When Li₂NbBiO₆ (No. 148) (+3% strain applied along the [0001] axis) is calculated with DFT (PBEsol), the hole effective mass m_h* harmonically averaged over directions is 1.970 mₑ, the E(ε) − E(0) is 4.537 meV atom⁻¹ and the uniaxial tensile stress (negative in compression) is 4.654 GPa.